Computed values

PBEsol gives NaCl (space group #225) (under (001)[110] shear, all other stress components relaxed) a true shear stress τ at γ = 1.4% of 0.17 GPa, a true shear stress τ at γ = 3.5% of 0.42 GPa, a true shear stress τ at γ = 7% of 0.82 GPa, a true shear stress τ at γ = 10.5% of 1.20 GPa, a true shear stress τ at γ = 14% of 1.55 GPa and a true shear stress τ at γ = 17.5% of 1.84 GPa. RPBE predicts that ZnTe (space group #216) (under (111)[11-2] shear, all other stress components relaxed) has a true shear stress τ at γ = 1.4% of 0.23 GPa, a true shear stress τ at γ = 3.5% of 0.57 GPa, a true shear stress τ at γ = 7% of 1.07 GPa, a true shear stress τ at γ = 10.5% of 1.51 GPa, a true shear stress τ at γ = 14% of 1.88 GPa and a true shear stress τ at γ = 17.5% of 2.19 GPa. PBEsol predicts that BAs (space group #216) (relaxed shear on the (111) plane in the [11-2] direction at a fixed hydrostatic pressure of −2 GPa, stress and strain measured from equilibrium at that pressure) has a true shear stress τ at γ = 1.4% of 1.56 GPa, a true shear stress τ at γ = 3.5% of 3.80 GPa, a true shear stress τ at γ = 7% of 7.22 GPa, a true shear stress τ at γ = 10.5% of 10.1 GPa, a true shear stress τ at γ = 14% of 12.4 GPa and a true shear stress τ at γ = 17.5% of 14.1 GPa. r²SCAN+rVV10 predicts that P (space group #64) (black-phosphorus type, lattice parameters a < c < b, shear system (010)[101], other five stress components relaxed) has a true shear stress τ at γ = 15.8% of 0.68 GPa and a true shear stress τ at γ = 17.5% of 0.62 GPa. r2SCAN gives an ordered alloy with As substituting for 1 of 8 P atoms in InP (space group #216) (In8P7As (F-43m), uncharged cell, pure shear stress on (111) along [11-2], other stresses zero) a true shear stress τ at γ = 21% of 3.65 GPa, a true shear stress τ at γ = 24.5% of 3.96 GPa, a true shear stress τ at γ = 28% of 4.21 GPa, a true shear stress τ at γ = 31.5% of 4.41 GPa, a true shear stress τ at γ = 35% of 4.54 GPa and a true shear stress τ at γ = 38.5% of 4.57 GPa. RPBE predicts that Re (space group #194) (under (0001)[2-1-10] shear, all other stress components relaxed) (remark: in r2SCAN the structure is unstable, or nearly so, even before it's strained) has a true shear stress τ at γ = 15.8% of 16.0 GPa and a true shear stress τ at γ = 17.5% of 15.1 GPa. rev-vdW-DF2 predicts that MoS2 (space group #194) (polytype 2H, shear plane (0001), shear direction [1-100], other σij = 0) has a true shear stress τ at γ = 5.7% of 0.58 GPa, a true shear stress τ at γ = 6.1% of 0.55 GPa and a true shear stress τ at γ = 7% of 0.42 GPa. RPBE gives Pd2Si (space group #189) (Fe2P-type phase, under pure shear stress on (11-20) along [0001]) a true shear stress τ at γ = 15.8% of 10.6 GPa, a true shear stress τ at γ = 16.6% of 10.8 GPa, a true shear stress τ at γ = 17.1% of 10.7 GPa, a true shear stress τ at γ = 17.5% of 9.86 GPa, a true shear stress τ at γ = 18.4% of 9.05 GPa and a true shear stress τ at γ = 19.2% of 8.98 GPa. RPBE gives VN (space group #225) (under (001)[110] shear, all other stress components relaxed) (remark: in r2SCAN the structure is unstable, or nearly so, even before it's strained) a true shear stress τ at γ = 1.4% of 1.82 GPa, a true shear stress τ at γ = 3.5% of 4.45 GPa, a true shear stress τ at γ = 7% of 8.50 GPa, a true shear stress τ at γ = 10.5% of 11.9 GPa, a true shear stress τ at γ = 14% of 14.4 GPa and a true shear stress τ at γ = 17.5% of 16.6 GPa. RPBE gives an ordered alloy with In substituting for 1 of 4 Ga atoms in GaN (space group #186) (wurtzite, charge-neutral Ga3InN4 cell, space group P3m1, In occupying entire (0001) planes, (10-10)[-12-10] shear with all other stress components relaxed) a true shear stress τ at γ = 1.4% of 1.16 GPa, a true shear stress τ at γ = 3.5% of 2.89 GPa, a true shear stress τ at γ = 7% of 5.65 GPa, a true shear stress τ at γ = 10.5% of 8.17 GPa, a true shear stress τ at γ = 14% of 10.4 GPa and a true shear stress τ at γ = 17.5% of 12.1 GPa. PBEsol predicts that FeAl (space group #221) (under (112)[-1-11] shear, all other stress components relaxed) (remark: past the first instability in r2SCAN) has a true shear stress τ at γ = 10.5% of 8.02 GPa, a true shear stress τ at γ = 14% of 10.0 GPa, a true shear stress τ at γ = 17.5% of 11.7 GPa, a true shear stress τ at γ = 21% of 12.7 GPa, a true shear stress τ at γ = 22.8% of 12.3 GPa and a true shear stress τ at γ = 24.5% of 11.5 GPa. optB88-vdW predicts that SnS2 (space group #164) (1T, shear along [2-1-10] on (0001), with the other stress components fully relaxed) (remark: the indices depend on the axes' setting, which may be turned 180° about c from the usual one) has a true shear stress τ at γ = 9.6% of 0.47 GPa, a true shear stress τ at γ = 10.5% of 0.45 GPa and a true shear stress τ at γ = 14% of 0.30 GPa. PBEsol gives Nb (space group #229) (under (110)[1-10] shear, all other stress components relaxed) (remark: past the first instability in r2SCAN) a true shear stress τ at γ = 22.8% of 9.27 GPa and a true shear stress τ at γ = 24.5% of 8.93 GPa. RPBE gives BaTiO3 (space group #99) (tetragonal perovskite, (011)[100] shear, other stresses relaxed) (remark: in r2SCAN the structure is unstable, or nearly so, even before it's strained) a true shear stress τ at γ = 1.4% of 0.24 GPa. r2SCAN gives CaO (space group #225) (under (001)[110] shear, all other stress components relaxed) a true shear stress τ at γ = 21% of 12.8 GPa, a true shear stress τ at γ = 24.5% of 13.5 GPa, a true shear stress τ at γ = 28% of 13.6 GPa and a true shear stress τ at γ = 31.5% of 13.3 GPa. RPBE predicts that Ti2AlC (space group #194) (MAX phase, shear system (0001)[1-100], all other stress components held at zero) has a true shear stress τ at γ = 12.2% of 8.53 GPa, a true shear stress τ at γ = 12.7% of 8.37 GPa, a true shear stress τ at γ = 13.1% of 8.11 GPa and a true shear stress τ at γ = 14% of 7.20 GPa. rev-vdW-DF2 gives HfS2 (space group #164) (1T, shear along [-1100] on (0001), with the other stress components fully relaxed) (remark: the indices depend on the axes' setting, which may be turned 180° about c from the usual one) a true shear stress τ at γ = 14% of 0.89 GPa and a true shear stress τ at γ = 17.5% of 0.77 GPa. RPBE predicts that CuAl2 (space group I4/mcm) (C16 structure, in shear on (011) along [11-1], other stresses relaxed) has a true shear stress τ at γ = 1.4% of 0.58 GPa, a true shear stress τ at γ = 3.5% of 1.39 GPa, a true shear stress τ at γ = 7% of 2.26 GPa, a true shear stress τ at γ = 10.5% of 3.42 GPa, a true shear stress τ at γ = 14% of 5.21 GPa and a true shear stress τ at γ = 17.5% of 6.34 GPa. PBEsol predicts that CeO2 (space group #225) (cubic fluorite, shear plane (001), shear direction [100], all other σij = 0) has a true shear stress τ at γ = 1.4% of 0.83 GPa, a true shear stress τ at γ = 3.5% of 2.07 GPa, a true shear stress τ at γ = 7% of 4.13 GPa, a true shear stress τ at γ = 10.5% of 6.18 GPa, a true shear stress τ at γ = 14% of 8.20 GPa and a true shear stress τ at γ = 17.5% of 10.1 GPa. RPBE gives RuSi (space group #221) (under (001)[100] shear, all other stress components relaxed) (remark: past the first instability in r2SCAN) a true shear stress τ at γ = 35% of 21.4 GPa. PBEsol gives Co (space group P63/mmc) (in shear on (0001) along [1-100], other stresses relaxed) a true shear stress τ at γ = 1.4% of 1.58 GPa, a true shear stress τ at γ = 3.5% of 3.86 GPa, a true shear stress τ at γ = 7% of 6.99 GPa, a true shear stress τ at γ = 8.8% of 7.82 GPa, a true shear stress τ at γ = 9.4% of 7.86 GPa and a true shear stress τ at γ = 10.5% of 7.67 GPa. rev-vdW-DF2 predicts that ZrS2 (space group #164) (1T, shear along [-1100] on (0001), with the other stress components fully relaxed) (remark: the indices depend on the axes' setting, which may be turned 180° about c from the usual one) has a true shear stress τ at γ = 17.5% of 0.78 GPa. PBEsol predicts that InN (space group #186) (wurtzite, (0001)[1-100] shear, all other stress components relaxed) has a true shear stress τ at γ = 21% of 8.28 GPa, a true shear stress τ at γ = 24.5% of 9.06 GPa, a true shear stress τ at γ = 28% of 9.63 GPa, a true shear stress τ at γ = 31.5% of 9.97 GPa, a true shear stress τ at γ = 35% of 9.99 GPa and a true shear stress τ at γ = 36.8% of 9.88 GPa. PBEsol predicts that IrSi (space group #62) (MnP structure with b < a < c, sheared on the (001) plane in the [010] direction, remaining stresses relaxed to zero) has a true shear stress τ at γ = 12.1% of 13.1 GPa, a true shear stress τ at γ = 13% of 12.6 GPa, a true shear stress τ at γ = 14% of 12.1 GPa and a true shear stress τ at γ = 17.5% of 11.5 GPa.